[GGA-PBEsol] Hf2CuGe in P21/m, (100) facet, 9.9 Å thin film: theoretical bandgap energy = 0.00 eV
[r²SCAN] CoPdGe2Si2 in R3m, (11-20) facet, 7.9 Å thin film: theoretical bandgap energy = 0.00 eV
[r²SCAN+D3(BJ)] HfTi4Te10 in P-3m1, neutral missing tellurium atom (site 5 of 5), simulation box of 45 atoms: average outward displacement of the defect's nearest neighbors = 0.308 Å, maximum displacement of a host atom from its unrelaxed position = 0.348 Å
[GGA-PBEsol] ZrIr5P in P4/mmm, sodium-for-zirconium substitution, site fraction 1/4: D(E) averaged from about 0.4 eV below to about 0.4 eV above EF = 0.737 states/eV per atom
[HSE] Ga3Al4P2As5 in R3m, neutral native gallium interstitial, simulation box of 56 atoms: theoretical largest Eg near the Fermi energy = 1.102 eV, theoretical highest occupied to lowest unoccupied eigenvalue gap = 0.000 eV
[r²SCAN+SOC] PtPdIn in C2/m, (010) facet, 6.2 Å thin film: D(E) averaged from about 0.2 eV below to about 0.2 eV above EF = 0.493 states/eV per atom
[r²SCAN] SrPtAs in P-6m2, (11-20) surface, 10.6 Å film: electron work function = 3.73 eV
[PBEsol+D3] Ga3Al3N2P4 in Pm, Ge substituting for Ga (next to 3 N), 1 in 6: theoretical highest occupied to lowest unoccupied eigenvalue gap = 0.000 eV
[rVV10] TiMo3S2Te6 in Pm, iron-for-molybdenum substitution (next to 2 S and 4 Te), site fraction 1/6: length of lattice vector a = 6.148 Å, b = 3.540 Å, unit cell dimension c = 13.85 Å, avg. dopant–NN distance (6 neighbors) = 2.600 Å, change in cell volume per atom = -0.217 %
[HSE] MgHg2Te3 in Cmc21: volume = 34.8 Å³ per atom
[r²SCAN] rhombohedral perovskite LaCoO3, yttrium-for-lanthanum substitution, site fraction 1/8: substitutional energy = 0.09 eV
[LDA] MnCo2Sn in P4/mmm, neutral antisite cobalt on the tin sublattice, 32-site supercell, all Δμ = 0 relative to the elemental phases (remark: doubtful: it includes the strain energy of another functional's geometry): ΔEf = 1.60 eV
[PBEsol+D3(BJ)] BaBe2N2 in I4/mcm, (101) facet, 9.3 Å thin film (remark: doubtful: it includes the strain energy of another functional's geometry): surface energy γ = 1.61 J/m2
[HSE] AsP3 in R3, Si substituting for As, 1 in 18: theoretical largest Eg near the Fermi energy = 1.308 eV, theoretical highest occupied to lowest unoccupied eigenvalue gap = 0.000 eV
[r²SCAN] Nb5Te4 in I4/m, phosphorus-for-tellurium substitution, site fraction 1/12: substitutional energy = -0.96 eV
[HSE] Sr2Cu2HfSe5 in C2/m, cobalt-for-copper substitution, with 16.7% cobalt: theoretical largest Eg near the Fermi energy = 0.756 eV, theoretical highest occupied to lowest unoccupied eigenvalue gap = 0.756 eV, M_tot per cell = 2 μB, largest on-site spin moment = 1.974 μB